[PET-OMAD-S+D3(BJ) (machine-learned potential)] indium monoselenide in R3m, #160: heat of formation = -0.43 eV per atom [experimental value: formation enthalpy = -118 kJ/mol (rhombohedral, 298 K)]
[r2SCAN+D3(BJ)] InN5Sc4 in C2/m, #12: heat of formation = -1.80 eV per atom
[PBEsol] Cu3Ti-type Cu3Sn: heat of formation = -0.02 eV per atom [experimental value: formation enthalpy = -32.8 kJ/mol (orthorhombic Cu3Ti type)]
[PBEsol] Hg4ZnSe5 in R3m: heat of formation = -0.27 eV per atom
[PBE] Al3AsP2 in C222, #21: heat of formation = -0.58 eV per atom
[r2SCAN] AsGa3N2 in Cmc2_1, #36: heat of formation = -0.40 eV per atom
[PBE] Al5As3PSb in R3m, #160: heat of formation = -0.41 eV per atom
[r2SCAN] C5Hf2NbTa2 in Imm2, #44: heat of formation = -0.92 eV per atom
[PET-MAD-S 1.6 (machine-learned potential)] InN2P in P3m1, #156 (remark: doubtful: it includes the strain energy of another functional's geometry): heat of formation = 0.26 eV per atom
[r2SCAN] B3CoNi2 in C2/m, #12 (remark: doubtful: it includes the strain energy of another functional's geometry): heat of formation = -0.26 eV per atom
[PBEsol] Ir2Ti3W3 in Pmm2, #25: heat of formation = -0.43 eV per atom
[PBE+D4] Sb2Se2Te in R-3m: heat of formation = -0.20 eV per atom
[LDA] lithium bismuthate in R-3c, #167: heat of formation = -1.37 eV per atom
[PBE] CoNi2Si3Ge3 in Imm2: heat of formation = -0.25 eV per atom
[PET-OMAD-S (machine-learned potential)] As2GaIn3PSb in Pm, #6: heat of formation = -0.17 eV per atom
[LDA] Al6Ga2Te3Se5 in Pm (remark: doubtful: it includes the strain energy of another functional's geometry): heat of formation = -0.49 eV per atom